Calculated properties

Mg₆SSeTe₄ (space group C2/m), neutral tellurium monovacancy (site 2 of 2), 36-atom cell, from the pure elements / PBEsol / formation energy: 2.80 eV
TaNbC2 (space group R-3m), V substituting for Nb, 1 in 7 / rev-vdW-DF2 (remark: doubtful: it includes the strain energy of another functional's geometry) / substitution energy: 0.45 eV